DFT results

* IrTaO4 [C2/m]: PBEsol calculated largest Eg near the Fermi energy 1.069 eV, calculated gap between the highest occupied and lowest unoccupied levels 1.069 eV
* MoWNbTa [P4mm]: PBEsol elastic tensor component C13 167.7 GPa, elastic tensor component C33 404.2 GPa, elastic tensor component C44 67.30 GPa, ν (Hill average) 0.343, speed of sound (longitudinal, polycrystalline) 5.097 km/s, S-wave velocity of the polycrystalline material 2.490 km/s
* La5Ca [P4/mmm]: r²SCAN+SOC density of states N(E) averaged over approximately EF ± 0.4 eV 1.468 states/eV per atom
* (0001)-oriented AuPt2Sr4 surface [R-3m], 8.5 Å thick layer: r²SCAN+rVV10 work function φ 2.7 eV
* Zn6Se5Te [P31m], neutral Te-on-Se antisite (site 2 of 2), 36-atom cell: r2SCAN calculated largest Eg near the Fermi energy 1.672 eV, calculated gap between the highest occupied and lowest unoccupied levels 1.672 eV
* Sn2Si3C2Ge3 [C2], Al substituting for Sn, 1 in 6: HSE06 (remark: doubtful: the k-mesh, or the interpolation on it, may be too coarse) calculated largest Eg near the Fermi energy 0.474 eV
* Cu3NiCo [R3m]: SOGGA total magnetic moment per atom 0.3 μB per atom
* Na3Ba3PBi2 [P-62m]: MACE-MPA-0 (machine-learned potential) bulk elastic modulus 30 GPa
* Co12Mn2MoV [Imm2]: r2SCAN (remark: doubtful: the cells may be in different spin or electronic states, so their differences needn't come from the stated change) energy relative to the composition-weighted average of VMnCo6 and MoMnCo6 in their P-6m2 forms -81.30 meV per atom
* orthorhombic lanthanum titanium trioxide, hydrogen replacing oxygen (H_O) (4-fold site), 1 of 24 replaced: PBEsol+DMFT maximum PM-phase persistent d-shell moment 0.527 Bohr magnetons, largest instantaneous d-shell magnetic moment 1.452 Bohr magnetons
* (10-11)-oriented Cu3Si2 surface [R-3m], 9.3 Å thick layer: AM05 (remark: doubtful: it includes the strain energy of another functional's geometry) surface energy σ 1.6 J m-2
* In2AgAu2 [Pmmn]: PET-OMat-S (machine-learned potential) volume per atom 22 Å^3/atom
* Rh2Sc3Mg3 [P-62m], neutral magnesium-site vacancy (V_Mg), 24-atom simulation cell, with respect to the elemental phases: PBEsol energy of formation 1.1 eV
* (1 0 1)-oriented Ni4Rh5 surface [I4/mmm], 9.9 Å thick layer: r2SCAN work function φ 4.7 eV
* Al5CuCo [R3m]: PBEsol total magnetic moment per atom 0.1 μB per atom
* AuUCsTe3 [Cmcm]: TM total magnetic moment per atom 0.3 μB per atom